Calculations on the tetragonal polymorph of ZrO₂ (P42/nmc) (in-plane lattice fixed to the polar phase's (101) plane at -2% biaxial strain, most stable orientation of this phase) with r²SCAN+rVV10 yield an average Z*_Born(Zr) of 5.45 e and an average Z*_Born(O) of -2.73 e.